* ZrIBr2 [No. 63], substitutional S impurity at the Br site, 1 in 16: LDA (remark: doubtful: it includes the strain energy of another functional's geometry) substitution energy 0.13 eV
* Ni3Cu intermetallic [No. 166]: PBEsol+SOC density of states within about 0.2 eV of the Fermi level 1.377 states/eV per atom, largest spin moment on one atom 0.601 μB, largest orbital moment on one atom, in size 0.047 μB
* In4AlP5 [I-4m2], (100) surface, 8.2 Å film: HSEsol ionization energy 5.73 eV
* Ca2Ag2CoO2S2 [No. 139]: BEEF-vdW calculated band gap 0.00 eV
* gallium aluminum phosphide Ga4Al3P7 [No. 146], substitutional O impurity at the P site (site 3 of 3), 1 in 21: vdW-DF2 calculated widest gap near the Fermi level 0.674 eV, calculated gap between filled and empty levels 0.000 eV
* V3W3Cr2 intermetallic [No. 71], (010) face, 8.5 Å film: HSE06 (remark: doubtful: it includes the strain energy of another functional's geometry) surface energy 3.39 J/m2
* TlO4Br [No. 62]: LDA (remark: doubtful: it includes the strain energy of another functional's geometry) formation energy -0.15 eV/atom
* cesium telluride Cs2Te3 [No. 71], substitutional Sb impurity at the Te site (4-fold site), 1 in 21: PET-OMat-S (machine-learned potential) substitution energy 0.46 eV
* copper indium telluride CuInTe2 [No. 122], substitutional Al impurity at the In site, 1 in 8: PBEsol substitution energy -0.23 eV
* CsV2S2O [P4/mmm], Mn substituting for V, 1 in 8: r²SCAN+rVV10 density of states within about 0.4 eV of the Fermi level 0.256 states/eV per atom, spin polarisation near the Fermi level -18.85 %, net spin moment of the cell 1.974 μB, largest spin moment on one atom 4.033 μB
* sodium strontium cobalt oxide Na2SrCoO4 [No. 82], (100) face, 8.5 Å film: r²SCAN+rVV10 (remark: doubtful: it includes the strain energy of another functional's geometry) surface energy 1.01 J/m2
* tantalum niobium selenide Ta3Nb2Se4 [No. 8]: PET-MAD-S 1.6 (machine-learned potential) bulk modulus 121 GPa
* calcium magnesium nickel germanide CaMgNiGe2 [No. 119], substitutional Sc impurity at the Ca site, 1 in 5: r²SCAN+SOC substitution energy -0.08 eV
* TiWN2 [P3m1]: HSEsol calculated band gap 0.00 eV
* Cs3PtO4 [I4/mmm], (100) surface, 16.8 Å film: PBEsol surface energy 0.41 J/m2
* europium rhodium germanide EuRh2Ge2 [No. 139], (100) face, 4.1 Å film: HSE06 calculated band gap 0.00 eV
* BaAsF [No. 12], (010) face, 6.7 Å film: rev-vdW-DF2 (remark: doubtful: it includes the strain energy of another functional's geometry) surface energy 0.46 J/m2
* Mn2Au3Al intermetallic [No. 99], neutral Au vacancy defect (next to 5 Au and 5 Mn), 24-atom cell, from the pure elements: PET-OMat-S (machine-learned potential) formation energy 1.20 eV
* B3P2As [P3m1], neutral As vacancy, 24-atom cell: N12 (remark: doubtful: the cell, or its vacuum, may be too small for this result) net spin moment of the cell 0.999 μB, largest spin moment on one atom 0.305 μB
* Y4C2Te [No. 11], neutral C vacancy defect, 28-atom cell: PBEsol density of states within about 0.4 eV of the Fermi level 0.612 states/eV per atom
* IrPtNi2Al4 intermetallic [No. 107], (100) face, 8.1 Å film: OFR2 (remark: doubtful: it includes the strain energy of another functional's geometry) surface energy 1.65 J/m2
* niobium sulfide NbS2 [No. 187], 2D sheet, 4 layers: rVV10 density of states within about 0.2 eV of the Fermi level 0.965 states/eV per atom
* manganese bismuth sulfide MnBi2S4 [No. 2], substitutional Sb impurity at the Mn site (site 2 of 2), 1 in 4: MACE-MPA-0 (machine-learned potential) (remark: not the ground state) substitution energy 1.12 eV
* CaYAgIn intermetallic [No. 216]: SCAN+rVV10 density of states within about 0.4 eV of the Fermi level 0.498 states/eV per atom
* hafnium niobium carbide Hf2Nb2C3 [No. 12], (001) face, 16.0 Å film: HSE06 (remark: doubtful: it includes the strain energy of another functional's geometry) surface energy 2.47 J/m2
* magnesium actinium rhenium oxide MgAcReO6 [No. 149], (11-20) face, 5.2 Å film: PBEsol surface energy 0.75 J/m2
* scandium indium nitride Sc5In3N8 [No. 99], substitutional Pb impurity at the In site (site 2 of 3), 8.33% Pb: r2SCAN lattice constant a 3.227 Å, lattice constant c 18.37 Å, mean distance from the doped site to its 6 nearest neighbours 2.366 Å, change in volume per atom 0.750 %
* Cs3La3TeS5 [Cm]: PBEsol volume 33.2 Å³/atom
* delta-FeAl3Si2 [No. 60], substitutional Ni impurity at the Fe site, 1 in 4: HSE06 density of states within about 0.4 eV of the Fermi level 0.168 states/eV per atom
* rock-salt PuP: PBEsol net magnetic moment 2.45 μB/atom; vs measured: saturation moment per atom = 0.21 μB (NaCl type, magnetization)
* BaCa2MgSn2O8 [No. 147]: HSE06 density 4.923 g/cm³, mean distance to the nearest neighbour 2.059 Å, lattice constant a 5.717 Å, lattice constant c 7.237 Å, mean distance from Sn to its 4 nearest neighbours 1.942 Å
* PtCuAl intermetallic, slab model of the (110) surface, about 8 Å thick, with Ni for the outermost Cu: r2SCAN (remark: doubtful) density of states within about 0.2 eV of the Fermi level 0.578 states/eV per atom